| formula | symmetry | system | theory | remark | result |
|---|---|---|---|---|---|
| O at the Σ19 (116)[1-10] symmetric tilt grain boundary in bcc W | - | interstitial, 1.62 solute atoms per nm² | PBEsol+SOC + Landauer transport | the same calculation in r2SCAN missed its lab check on pure metals' clean boundaries; the functionals differ widely on the added resistance; may not be converged | impurity-induced excess boundary resistance (resistance × area) 0.090 fΩ m²; RA 1.51 fΩ m²; electron reflection coefficient R (mean) 55.1 %; Landauer conductance per unit cross-sectional area 0.3648 ×10¹⁵ S/m² |
| gas-phase reaction Rh(NH$_{2}$)$_{2}$F$_{4}$ + NH$_{3}$ → Rh(NH$_{2}$)$_{3}$F$_{3}$ + HF | - | - | transition-state theory with Eckart tunneling on PBE0-D3(BJ)//ωB97X-D3(BJ) | the same calculation in ωB97M-V missed its lab check on rates; needs a change of spin, so may be far slower | log₁₀ of the high-pressure limiting rate coefficient in cm³ molecule⁻¹ s⁻¹ for the quartet channel at 100 °C -16.7; log₁₀ of the high-pressure limiting rate coefficient in cm³ molecule⁻¹ s⁻¹ for the quartet channel at 200 °C -15.8; log₁₀ of the high-pressure limiting rate coefficient in cm³ molecule⁻¹ s⁻¹ for the quartet channel at 300 °C -15.1; log₁₀ of the high-pressure limiting rate coefficient in cm³ molecule⁻¹ s⁻¹ for the quartet channel at 400 °C -14.7 |
| hydroxylated monoclinic HfO$_{2}$($\bar{1}$11) surface (2.3 terminal OH/nm², 2.3 bridging OH/nm²) | - | surface Hf atom (bonded to 6 O, and to O of the adsorbate; 1.9 Å below the adsorbate-free surface's top heavy atom; one of 2 alike) beside the adsorbed product of the step W(CO)6 → W(CO)5* + CO, θ = 0.76 nm⁻² | PBEsol ΔSCF on r2SCAN+rVV10 geometries | its lab check passed, but had no case like this; its calibration, in a metal, may not carry over; the product may have lower forms; less sure for a transition metal in a compound | Hf 4f7/2 binding energy (referenced to the vacuum level of the adsorbate-free surface, calibrated to one measured line) 21.13 eV |
| amorphous InGaZnO4 | - | O atom (bonded to 2 In, 1 Ga and 1 Zn; 3.20 Å from the defect) at an O vacancy holding one H (charge -1; as H on metal; the missing O was bonded to 1 Ga and 3 Zn; nearest metals Zn at 1.6 Å, Zn at 1.8 Å, Ga at 1.9 Å, Zn at 2.0 Å and In at 3.4 Å) | HSE06 on r2SCAN geometries | such values missed their lab check; a learned potential made the glass; metals trap two of the electrons, and in HSE06 such forms are almost never as stable as charge +1 | ¹⁷O NMR quadrupolar coupling parameter C_Q -3.00 MHz |
| (100) LiF surface | - | ligand transfer F* + SiHCl(CH3)2 → H* + SiFCl(CH3)2, which hands H to a top Li atom (originally bonded to 5 F), 1.18 nm² slab cell | RPBE//r2SCAN+rVV10 | not checked against measurements; a surface atom is also pulled from its site | reaction energy to the adsorbed products, referenced to the separated reactants, excluding desorption 2.79 eV |
| AuAl2 | Fm-3m | Sn on Au's site, rich limits set by the pure elements or spontaneous vacancies, ignoring other compounds | PBEsol on r2SCAN geometries | not checked against measurements | Sn impurity formation energy in the Au-rich limit, referenced to bulk Sn 2.09 eV; Sn impurity formation energy in the Al-rich limit, referenced to bulk Sn 0.74 eV |
| amorphous Ga-Zn oxide (Ga:Zn = 2:1) | - | O atom (bonded to 2 Ga and 1 Zn at 1.84 to 1.93 Å), defect-free, quenched sample 8 | HSE06 on r2SCAN geometries | such values missed their lab check; a learned potential made the glass | ¹⁷O NMR quadrupolar coupling parameter C_Q 5.51 MHz |
| Ir(111) (clean surface) | - | ordered monolayer of the alcohol C4H10O (R-OH → RO* + ½ H2, R = butyl), 5.24 molecules per square nanometre, with 1 in the computational cell | rev-vdW-DF2 | - | n(gauche) for the tail bonds 0 per cell; mean number of surface anchoring bonds 1 per molecule; O(molecule)–Ir(surface) bond length 2.01 angstrom |
| H-covered Ge(001)-2×1 | - | reaction AsH3(g) + H* → AsH2* + H2(g) (exchange with a surface group; the two bonds swap partners) at a surface Sn atom next to Ge, 2.56 nm² cell | rev-vdW-DF2//r2SCAN+rVV10 | not checked against measurements | adsorption energy prior to reaction, negative for binding -0.18 eV; net reaction energy including product desorption, from separated reactants to separated products -0.71 eV; reaction energy to the adsorbed product state, referenced to the separated reactants, before desorption -0.73 eV; energy of desorption of the gaseous product 0.03 eV |
| an O vacancy near the interface of amorphous Al2O3 on bixbyite In2O3(001) | - | 3.1 Å into the amorphous Al2O3 from interface 2, at a site bonded to 3 Al, Fermi level at the VBM of bixbyite In2O3, against O2 molecules | HISS | one site in one model; not converged with the cell's size; a lower structure may be missing; not checked against measurements | E$_{f}$ (q = +2) -2.99 eV |
| a-Ga$_{2}$O$_{3}$ | - | Ga atom (bonded to 5 O; to 4 O without the defect; 2.50 Å from the defect) at an O vacancy (charge +2; the missing O was bonded to 3 Ga; nearest metals Ga at 2.2 Å, Ga at 2.5 Å, Ga at 2.5 Å, Ga at 3.0 Å and Ga at 3.6 Å) | r2SCAN | not checked against measurements; a learned potential made the glass; without the cell's charged background, about 0.2 eV higher per unit of positive charge; with the core hole its sign may differ | initial-state chemical shift of the Ga 1s binding energy from its mean in the defect-free film 0.28 eV; initial-state gallium 1s core-electron binding energy minus that of the same atom without the defect 0.40 eV |
| gaseous Sn(OtBu)2 | - | name: bis(tert-butoxo)tin | G0W0@ωB97X-D3(BJ)//ωB97X-D3(BJ) | not checked against measurements | negative of the energy of occupied level 14 relative to vacuum, counted from the highest, degenerate levels grouped 14.4 eV; negative of the energy of occupied level 15 relative to vacuum, counted from the highest, degenerate levels grouped 15.0 eV; negative of the energy of occupied level 16 relative to vacuum, counted from the highest, degenerate levels grouped 15.5 eV; negative of the energy of occupied level 17 relative to vacuum, counted from the highest, degenerate levels grouped 16.1 eV; negative of the energy of occupied level 18 relative to vacuum, counted from the highest, degenerate levels grouped 17.9 eV; negative of the energy of occupied level 19 relative to vacuum, counted from the highest, degenerate levels grouped 18.5 eV |
| otherwise H-terminated AlN(0001) | - | reaction GeH4(g) + NH2* → NH(GeH3)* + H2(g) (exchange with a surface group; the two bonds swap partners) at a surface Al atom, 3/4 ML H, with an H-terminated Al neighbour, 1.00 nm² supercell | HSE06-D3(BJ)//r2SCAN+rVV10 | not checked against measurements; the surface rearranged as it relaxed | adsorption energy prior to reaction, negative for binding -0.94 eV; net reaction energy including product desorption, from separated reactants to separated products 0.26 eV; reaction energy to the adsorbed product state, referenced to the separated reactants, before desorption -0.15 eV; energy of desorption of the gaseous product 0.41 eV |
| Zn at the Σ11 (113)[1$\bar{1}$0] STGB in bcc Mo | - | one segregated atom for every 0.99 nm² of boundary | PBEsol | the same calculation in r2SCAN missed its lab check | min E$_{seg}$ vs. substitutional solute in bulk Mo (E$_{seg}$ < 0: segregation favored) -0.58 eV |
| reaction Ni(tmeda)Cl2* + Al(CH3)3* → Ni(tmeda)Cl* + Al(CH3)3Cl* on Ni(111) | - | tmeda: tetramethylethylenediamine | rev-vdW-DF2 | this method missed its lab check; the path may rise further; only an estimate, as no saddle converged; the top lies below the separated reactants or products | E$_{act}$ vs. separately adsorbed reactants -0.24 eV |
| Ga-Zn-O in the amorphous phase (Ga:Zn at. ratio 1:5) | - | Zn atom (bonded to 5 O; to 4 O without the defect; 3.67 Å from the defect) at interstitial H (charge -1; as H on metal; nearest metals Zn at 1.6 Å, Zn at 1.7 Å, Zn at 2.7 Å, Zn at 2.9 Å and Zn at 3.0 Å) | r2SCAN | not checked against measurements; a learned potential made the glass; usually not the lowest form at this charge; includes a lasting rearrangement of the glass; without the cell's charged background, about 0.2 eV higher per unit of positive charge; with the core hole its sign may differ | initial-state chemical shift of the Zn 1s binding energy from its mean in the defect-free film -0.36 eV; initial-state zinc 1s core-electron binding energy minus that of the same atom without the defect -0.52 eV |
| zircon-type HfSiO$_{4}$ | - | Cu dopant on a Hf site, total magnetization (μB): 4 for q = +1, 3 for q = 0 | DD-r2SCAN | the same atoms are lower as another defect; the spin is unsure; such values missed their lab check | vertical emission energy for radiative capture of an electron by the defect in charge state +1 5.85 eV; vertical photoionisation energy for hole release from charge state +1 2.73 eV |
| α-Al$_{2}$O$_{3}$ | R$\bar{3}$c | complex of a missing Al atom and a Hf dopant on an Al site, charge 0, spin 1, about C1 symmetry, nucleus: Al with 6 O at 1.84 to 1.99 Å, 3.38 Å from the atom with the most spin | r2SCAN on HSE06 geometries | the isotropic part lacks core polarization | isotropic ²⁷Al HFCC -9.70 MHz; b(²⁷Al) = (A$_{∥}$ − A$_{iso}$)/2 0.46 MHz |
| As on Al's site near the interface of Al2O3 on cation-terminated In0.5Ga0.5As(001) | - | 3.2 Å into the amorphous Al2O3 from interface 1, the upper cation-terminated (001) face of In0.5Ga0.5As against Al2O3, at a site bonded to 4 O | r2SCAN | one site in one model; one charge is only metastable; not converged with the cell's size; the same calculation in HSE06 missed its lab check | Fermi level position above the In$_{0.5}$Ga$_{0.5}$As VBM where the stable charge state changes between +2 and 0 -0.38 eV; Fermi level position above the In$_{0.5}$Ga$_{0.5}$As VBM where the stable charge state changes between +1 and 0 -1.36 eV |
| reaction Ru(PF3)* → Ru* + PF3* on Ru(0001) precovered with 5.9 CO per nm² | - | slab cell with a surface area of 1.02 nm² | harmonic transition-state theory on rev-vdW-DF2 | this method missed its lab check on clean surfaces' barriers; a bond is so stretched that an adsorbate may be little more than its pieces; a ligand is bound by another atom than usual | decadic logarithm of the forward rate coefficient in s⁻¹ at 200 °C 8.9; decadic logarithm of the forward rate coefficient in s⁻¹ at 300 °C 9.5; decadic logarithm of the forward rate coefficient in s⁻¹ at 400 °C 9.9 |
| cubic diamond (C) | - | complex of Si on a lattice site and S on a lattice site, charge -1, spin 1/2, about Cs symmetry, nucleus: C with 4 C at 1.53 to 1.55 Å, 2.36 Å from the atom with the most spin, mean of 2 alike | HSE06 | - | principal ¹³C hyperfine coupling constant of smallest magnitude 24.7 MHz; principal ¹³C hyperfine coupling constant of intermediate magnitude 24.9 MHz; ¹³C hyperfine tensor eigenvalue with the largest absolute value 28.4 MHz; core spin-polarisation contribution to the ¹³C Fermi contact term -0.29 MHz |
| bare RuO2(110) | - | ordered monolayer of the alcohol C12H26O (R-OH → RO* + H*, R = dodecyl, H* on a surface anion), 3.4 molecules per nm², 2 per cell | r2SCAN+rVV10 on rev-vdW-DF2 geometries | this kind of calculation missed its lab check; r2SCAN+rVV10's magnetism here may be an artefact; such changes were mostly too negative; without spin, though the layer may be magnetic | ΔΦ -0.58 eV |
| initially bare In0.5Ga0.5As(110), after adsorbing 8.2 Cl per nm² | - | 1.46 nm² cell | r2SCAN+rVV10 | a rebuilt layer, which a real surface needn't reach; the alloy is an ordered stand-in | mean Bader charge of lifted surface Ga bonded to 3 Cl from the added atoms, before modification 0.67 e; average Bader atomic charge after the modification, for lifted surface Ga bonded to 3 of the added Cl 1.37 e |
| Zn_Cu substitutional defect at the Σ5 (310)[001] symmetric tilt GB in CuAl$_{2}$ (θ) | - | one segregated atom for every 0.91 nm² of boundary | RPBE | not checked against measurements | free-surface minus interface segregation energy per solute atom (Rice-Wang, negative = embrittling), with the most stable site on either fracture surface -0.60 eV |